* CsCuF3 in P4/mbm: DFT (PBEsol) net magnetic moment μ 0.04 μB/atom
* Sm4SnPTe2 in P2/m, on the lattice of La4SnPTe2: DFT (PBEsol) net magnetic moment μ 2.77 μB/atom
* FrMnSb in P4/nmm: DFT (PBEsol) net magnetic moment μ 0.00 μB/atom
* CoNi2O6Ta in R3: DFT (r2SCAN) net magnetic moment μ 0.40 μB/atom
* Sr3NiO4 in Pm-3m: DFT (r2SCAN) (remark: not the ground state) net magnetic moment μ 0.25 μB/atom
* Ir7Mn2 in P-31m: DFT (PBEsol) (remark: not the ground state) net magnetic moment μ 0.31 μB/atom
* Ag2Au6Mn in C2/m, (100) biaxial strain, ε = +1.2%: DFT (PBEsol) net magnetic moment μ 0.47 μB/atom
* Fe2MgO9Sr3 in P-3m1, (0001) biaxial strain, ε = -3%: SOGGA11 net magnetic moment μ 0.00 μB/atom